trigonal Y₂Te₃ (#162) / PBE / density 4.88 g/cm³ / energy above competing phases 50 meV/atom / cohesive energy 4.52 eV/atom
monoclinic Ca₂TiReO₆ (#14) / HSE06 / volume 11.4 Å³/atom
tetragonal KFeO₂ (#122) / r²SCAN linear response, Monte Carlo / Néel temperature by linear response 982 K; vs lab value: KFeO2 (Pbca): Néel temperature = 983 K
TlAl2TeBr5 (P1) / HSEsol / formation energy -1.06 eV/atom